Crystal & Symmetry & Case & Method & Remark & Isotropic hyperfine interaction with the ²⁹Si nucleus [MHz] & Axial component b of the ²⁹Si hyperfine tensor (A∥ = a + 2b) [MHz] \\
\hline
beta-Si3N4 & P63/m & Ti on Si's site, charge -2, spin 1, about Cs symmetry, nucleus: Si with 4 N at 1.67 to 1.76 Å, 3.32 Å from the atom with the most spin, mean of 2 alike & PBEsol on HSE06 geometries & the isotropic part lacks core polarization & -20.2 & -0.44 \\
Si-I & - & Cd at a substitutional site, charge -1, spin 1/2, about Cs symmetry, nucleus: Si with 4 Si at 2.34 to 2.36 Å, 6.12 Å from the atom with the most spin & PBEsol on HSE06 geometries & sensitive to the k-mesh; the isotropic part lacks core polarization & -6.50 & -2.83 \\
zinc-blende Si$_{0.5}$Ge$_{0.5}$ & - & C–H defect pair (C$_\text{Si}$–H$_\text{i}$), an ordered alloy, charge 0, spin 1/2, about C3v symmetry, nucleus: Si with 4 Ge at 2.39 to 2.40 Å, 5.81 Å from the atom with the most spin, mean of 3 alike & r2SCAN on HSE06 geometries & the isotropic part lacks core polarization & -29.5 & -2.90 \\
Si$_2$N$_2$O & Cmc2$_1$ & vacancy–vacancy defect pair (Vac$_\text{O}$–Vac$_\text{O}$), charge -1, spin 1/2, about Cs symmetry, nucleus: Si with 3 N at 1.76 to 1.80 Å and 1 Si at 2.44 Å, 2.85 Å from the atom with the most spin, mean of 2 alike & PBEsol on HSE06 geometries & the isotropic part lacks core polarization & -17.2 & -8.06 \\
4H-SiC & P6$_3$mc & Cr on the Si site, 4H polytype, charge -2, spin 2, on the quasi-cubic site of Si, about C3v symmetry, nucleus: Si with 4 C at 1.83 to 1.92 Å, 3.09 Å from the atom with the most spin, mean of 3 alike & HSE06 & the isotropic part lacks core polarization & -9.48 & -0.43 \\
alpha-quartz SiO$_2$ & P3$_2$21 & C–Ge defect pair (C$_\text{O}$–Ge$_\text{Si}$), charge -1, spin 1/2, about C1 symmetry, nucleus: Si with 3 O at 1.63 to 1.65 Å and 1 C at 1.76 Å, 1.76 Å from the atom with the most spin & PBEsol on HSE06 geometries & the isotropic part lacks core polarization & 41.5 & -3.12 \\